First-principles data

Q: What does r2SCAN+rVV10 give for CsRbSiTe3 (P2_1/c)?
A: The modulus of rigidity is 5 GPa and the Young's modulus E is 13 GPa.